Calculations on Tl3I2Br in Immm with r2SCAN+rVV10 yield an electric field gradient (EFG) Vzz at iodine nuclei of 1.09 ×10²¹ V/m², an asymmetry parameter η of the I EFG tensor of 0.46, a size of the I NMR quadrupolar coupling CQ of 18.2 MHz, a highest I NQR frequency of 5.26 MHz, an electric field gradient (EFG) Vzz at bromine nuclei of -1.44 ×10²¹ V/m² and an asymmetry parameter η of the Br EFG tensor of 0.91.

With r2SCAN+U, we obtain for Ra2UZrO6 (radium uranium zirconium oxide) in Fm-3m, #225 an absolute local spin moment on U including SOC of 1.56 μB.